{"compound": "Al₂GaP₃", "space_group": "No. 156", "system": "Ge replacing Ga (site 2 of 2), 1 in 8", "method": "r2SCAN+D3(BJ)", "substitution energy E_sub [eV]": 1.78}
{"compound": "L12 Ni₃Pt", "system": "Fe replacing Ni, 1 in 24", "method": "r2SCAN+rVV10", "remark": "doubtful: it includes the strain energy of another functional's geometry", "substitution energy E_sub [eV]": -0.55}
{"compound": "In₂Se (indium(I) selenide)", "space_group": "No. 194", "system": "Pb replacing In, 1 in 16", "method": "DFT-PBEsol", "substitution energy E_sub [eV]": 0.25}
{"compound": "chalcopyrite silver gallium telluride", "system": "Li replacing Ga, 1 in 8", "method": "BLYP", "substitution energy E_sub [eV]": 0.12}
{"compound": "RuTi₂Zn", "space_group": "No. 123", "system": "Al replacing Zn, 1 in 8", "method": "DFT-HSE06", "substitution energy E_sub [eV]": -0.36}
{"compound": "4Hb-TaS2", "space_group": "P63/mmc", "system": "Rh substituting for Ta (site 1 of 2), 1 in 12", "method": "rVV10", "substitution energy E_sub [eV]": 1.72}
{"compound": "Ca₂Ir₃PtSi₄", "space_group": "No. 21", "system": "Ga replacing Si (site 2 of 3), 1 in 12", "method": "SCAN+rVV10", "remark": "doubtful: it includes the strain energy of another functional's geometry", "substitution energy E_sub [eV]": 0.53}
{"compound": "Al₆CuNi₃Pt₂", "space_group": "No. 8", "system": "Ag replacing Pt (next to 8 Al, 1 Cu, 4 Ni and 1 Pt), 1 in 6", "method": "DFT-PBEsol", "substitution energy E_sub [eV]": 2.09}
{"compound": "K₂Te₅", "space_group": "No. 12", "system": "As replacing Te (4-fold site), 1 in 20", "method": "SevenNet-0+D3(BJ) (machine-learned potential)", "substitution energy E_sub [eV]": 0.38}
{"compound": "La2Cu2Ga", "space_group": "C2/m", "system": "Ag substituting for Cu, 1 in 14", "method": "SevenNet-l3i5 (machine-learned potential)", "substitution energy E_sub [eV]": 0.08}
{"compound": "InNi₅P", "space_group": "No. 123", "system": "Sb replacing P, 1 in 4", "method": "DFT-PBEsol", "substitution energy E_sub [eV]": 2.53}
{"compound": "In₃Pt₂", "space_group": "No. 164", "system": "Ir replacing In (6-fold site), 1 in 18", "method": "DFT-r2SCAN", "remark": "doubtful", "substitution energy E_sub [eV]": 2.27}
{"compound": "NbPd₃Zn₂", "space_group": "No. 123", "system": "Mo replacing Nb, 1 in 4", "method": "N12", "remark": "doubtful: it includes the strain energy of another functional's geometry", "substitution energy E_sub [eV]": 0.69}
{"compound": "Cu₂SSiTe₃Zn", "space_group": "No. 8", "system": "As replacing Te (site 1 of 2), 1 in 12", "method": "DFT-HSE06", "remark": "doubtful: the run may have ended in a false, metastable or unconverged electronic or spin state", "substitution energy E_sub [eV]": 1.10}
{"compound": "B₃ReU", "space_group": "No. 194", "system": "Sr replacing U, 1 in 6", "method": "DFT-HSE06", "substitution energy E_sub [eV]": 3.84}
{"compound": "kesterite copper zinc germanium sulfide", "system": "P replacing Zn, 1 in 5", "method": "DFT-r2SCAN", "substitution energy E_sub [eV]": 3.94}
{"compound": "orthorhombic calcium stannate", "system": "S replacing O (next to 2 Ca and 2 Sn), 1 in 24", "method": "r2SCAN+D3(BJ)", "substitution energy E_sub [eV]": 3.80}
{"compound": "Ta₃W₂", "space_group": "No. 139", "system": "Mo replacing W, 1 in 10", "method": "DFT-PBEsol", "substitution energy E_sub [eV]": -0.20}
{"compound": "Cr₂InTe₄", "space_group": "No. 141", "system": "Sn replacing Cr, 1 in 8", "method": "DFT-r2SCAN", "substitution energy E_sub [eV]": 0.97}
{"compound": "Hf₂S₄Se₂Ti", "space_group": "No. 164", "system": "Bi replacing Se, 1 in 8", "method": "PET-MAD-S 1.6+D3(BJ) (machine-learned potential)", "substitution energy E_sub [eV]": 2.74}
{"compound": "AlIn₅P₅Sb", "space_group": "No. 156", "system": "Ge replacing P (site 2 of 5), 1 in 15", "method": "DFT (LDA)", "remark": "doubtful: it includes the strain energy of another functional's geometry", "substitution energy E_sub [eV]": 1.15}
{"compound": "MgLaY", "space_group": "I4mm", "system": "Cd substituting for Mg, 1 in 9", "method": "r2SCAN-L", "remark": "doubtful: it includes the strain energy of another functional's geometry", "substitution energy E_sub [eV]": -0.41}
{"compound": "Hf₃Ir₁₂V", "space_group": "No. 123", "system": "Au replacing Ir (site 2 of 5), 1 in 24", "method": "DFT-PBEsol", "substitution energy E_sub [eV]": 1.20}
{"compound": "CdCuNaS₂", "space_group": "No. 156", "system": "Al replacing Cd, 1 in 9", "method": "MACE-MPA-0 (machine-learned potential)", "substitution energy E_sub [eV]": -0.87}
{"compound": "NiSSe", "space_group": "No. 198", "system": "Co replacing Ni, 1 in 8", "method": "r2SCAN+rVV10", "substitution energy E_sub [eV]": -0.18}
{"compound": "W₂B (ditungsten boride)", "space_group": "No. 140", "system": "Ir replacing W, 1 in 16", "method": "DFT-r2SCAN", "substitution energy E_sub [eV]": 0.30}
{"compound": "Hf₆RhSn₂", "space_group": "No. 189", "system": "Nb replacing Hf (13-fold site), 1 in 18", "method": "MACE-MPA-0 (machine-learned potential)", "substitution energy E_sub [eV]": 0.52}
{"compound": "Al₆CuRu₅", "space_group": "No. 12", "system": "Pb replacing Al (next to 6 Al, 2 Cu and 6 Ru), 1 in 12", "method": "PET-OMAD-S (machine-learned potential)", "substitution energy E_sub [eV]": 3.06}
{"compound": "AsAu₅Mg", "space_group": "No. 123", "system": "Ag replacing Au (10-fold site), 1 in 20", "method": "DFT-HSE06", "remark": "doubtful: it includes the strain energy of another functional's geometry", "substitution energy E_sub [eV]": 0.01}
{"compound": "MgRhSb", "space_group": "No. 216", "system": "In replacing Mg, 1 in 8", "method": "DFT-r2SCAN", "substitution energy E_sub [eV]": 0.40}
{"compound": "AlGaS₄Zn", "space_group": "No. 82", "system": "Bi replacing Zn, 1 in 5", "method": "PBEsol+D3(BJ)", "remark": "doubtful: it includes the strain energy of another functional's geometry", "substitution energy E_sub [eV]": 3.27}
{"compound": "Cr3Si-type PtV₃", "system": "Zr replacing vanadium, 1 in 24", "method": "MACE-MPA-0 (machine-learned potential)", "substitution energy E_sub [eV]": 0.67}